{"formula": "Co (cobalt)", "sg": "Fm-3m", "case": "pair of substitutional ruthenium (replacing cobalt) and interstitial oxygen atoms, 108-site supercell, 3.07 Å separation, 3 shared host neighbours, O coordinated by 6 Co, parallel moments", "xc": "r2SCAN meta-GGA", "minimum O-Co distance [Å]": 1.93}